Simulation summary

perovskite rubidium calcium hydride, element: H, temperature: 600, vacancies: 2
functional: PET-MAD, by classical dynamics
Arrhenius activation energy of hydrogen diffusivity with 2% of hydrogen sites unoccupied from MD simulations using a foundation potential: 0.22 eV

KSiHSe in C2/m
functional: r2SCAN
volumetric mass density: 2.68 g/cm³
ΔE vs. competing phases: 42 meV/atom
cohesive energy of the solid: 3.28 eV/atom

TlAcTe2 in Fm-3m, (111) surface
functional: r2SCAN+rVV10
ionisation energy: 4.7 eV

VV⁰ defect with side-site Ge in 3C-SiC strained by (−0.5%, +1.4%, −1%)
functional: r2SCAN energies of spin-polarised determinants
singlet–triplet splitting E(singlet) − E(triplet): 0.17 eV

PrMgGe in P4/nmm, (111) surface
functional: r2SCAN
surface energy per unit area: 0.8 J/m²

tetragonal HoRhSi3 in I4mm, tetragonal, interstitial H atom (H_i)
functional: r2SCAN
remark: 4f moments left out
E_b of one added H atom: -0.71 eV
effective volume of one added hydrogen atom: 4.8 Å3
change in total magnetic moment of the cell on adding one H atom: 0.00 Bohr magnetons

zinc-doped GaAs containing 50 mol% GaP, with a dopant concentration of 10^18.25 cm⁻³, after growth in 10^−1 bar of hydrogen at 550 °C and anion share 0.57 followed by annealing at 550 °C
functional: r2SCAN
base-10 logarithm of the hole concentration per cm³: 18.14
log₁₀(solubility/cm⁻³): 19.96
solute supersaturation Δμ: -0.587 eV

hexagonal ThAuAl(11-21) in P-62m, hexagonal
functional: r2SCAN+rVV10
surface energy per unit area: 1.4 J/m²